First-principles data

When an ordinary Ge–Ge bond carrying an added H atom near the GeO2/Ge(001) interface, with the GeO2 nitrided (at a depth of 1.1 Å in the Ge from interface 2) is calculated with r2SCAN (remark: one site in one model; the passivant doesn't stay bonded at the defect; the defect moves or rebonds away from this site; its depth differs with its charge; not checked against measurements), the binding energy E_b vs. H_i located 7.2 Å into the Ge (E_F at the Ge CBM, positive = bound) is 1.21 eV.